1. H_i near the a-Y2O3/a-SiO2 interface, 2.0 Å from interface 1 in a-SiO2, bonded to 1 O for q = +1 and to 1 Si for q = -1: HSE06 (remark: one site in one model; includes a wider rearrangement of the stack; not converged with the cell's size; this method missed its lab check) (+1/-1) charge transition level above the a-Y2O3 VBM 3.16 eV, Ec − E(+1/-1), amorphous Y2O3 1.99 eV, (+1/-1) charge transition level above the a-SiO2 VBM 4.58 eV, Ec − E(+1/-1), amorphous SiO2 2.89 eV